Computed values

formula, symmetry, case, method, result, lab value
NiPtW2, Pmmm, -, GGA-PBE, "density 17.68 g cm⁻³; mean nearest-neighbour distance 2.628 angstrom; length of lattice vector a 2.699 angstrom; unit-cell parameter b 4.009 angstrom; c lattice constant 5.395 angstrom; ⟨dNN⟩ (Pt site, 12-fold coordination) 2.767 angstrom", -
Cu2Mn3O5, R-3m, -, GGA-PBE, "density 5.952 g cm⁻³; mean nearest-neighbour distance 2.132 angstrom; length of lattice vector a 3.095 angstrom; c lattice constant 37.53 angstrom; ⟨dNN⟩ (Cu site, 6-fold coordination) 2.261 angstrom", -
FeF2, P42/mnm, -, GGA-PBEsol, "density 4.487 g cm⁻³; mean nearest-neighbour distance 2.001 angstrom; c lattice constant 2.771 angstrom; ⟨dNN⟩ (Fe site, 6-fold coordination) 2.048 angstrom", "density = 4.28 g/cm³ (rutile), a = 4.69, c = 3.309 Å (tetragonal)"
cubic perovskite NbSrO3, -, ε_biax = +0.75% in the (110) plane, GGA-PBE, density 5.618 g cm⁻³; mean nearest-neighbour distance 2.199 angstrom; smallest first-neighbour distance of strontium 2.853 angstrom; maximum distance from Sr to its first-shell neighbors 2.893 angstrom; lattice strain Δd/d0 of the (110) planes -0.661 %, -
Ca2BiTaO6, I4/m, -, GGA-PBE, "density 6.502 g cm⁻³; mean nearest-neighbour distance 2.128 angstrom; length of lattice vector a 5.839 angstrom; c lattice constant 8.482 angstrom; ⟨dNN⟩ (Ta site, 6-fold coordination) 1.999 angstrom", -
HfVN2, P-6, -, r²SCAN, density 9.794 g cm⁻³; mean nearest-neighbour distance 2.040 angstrom; length of lattice vector a 5.140 angstrom; c lattice constant 5.723 angstrom; average distance from the V site to its first coordination shell 2.056 angstrom, -
AlGaIn2S6, R3, -, GGA-PBE, "density 4.233 g cm⁻³; mean nearest-neighbour distance 2.441 angstrom; length of lattice vector a 6.408 angstrom; c lattice constant 17.17 angstrom; ⟨dNN⟩ (S site, 4-fold coordination) 2.568 angstrom", -
Ca3PI3, Pm-3m, -, GGA-PBE, "density 3.698 g cm⁻³; mean nearest-neighbour distance 3.102 angstrom; length of lattice vector a 6.204 angstrom; ⟨dNN⟩ (I site, 4-fold coordination) 3.102 angstrom", -
Sn7Si, P-43m, -, GGA-PBEsol, "density 5.476 g cm⁻³; mean nearest-neighbour distance 2.706 angstrom; length of lattice vector a 6.387 angstrom; ⟨dNN⟩ (Sn site, 4-fold coordination) 2.785 angstrom", -
W2TaCN2, P3m1, -, GGA-PBE, "density 15.28 g cm⁻³; mean nearest-neighbour distance 2.194 angstrom; length of lattice vector a 2.927 angstrom; c lattice constant 8.623 angstrom; ⟨dNN⟩ (W site, 6-fold coordination) 2.196 angstrom", -
NbW, Pm-3m, -, GGA-PBEsol, density 13.94 g cm⁻³; mean nearest-neighbour distance 2.777 angstrom; length of lattice vector a 3.207 angstrom; minimum distance from W to any other atom 2.777 angstrom, -
NbLaO4, P-4m2, -, GGA-PBE, "density 6.383 g cm⁻³; mean nearest-neighbour distance 2.158 angstrom; length of lattice vector a 3.638 angstrom; c lattice constant 5.814 angstrom; ⟨dNN⟩ (La site, 4-fold coordination) 2.291 angstrom", "NbLaO4 (monoclinic, C2/c): density = 5.906 g/cm³ (powder, X-ray density, XRD unit cell)"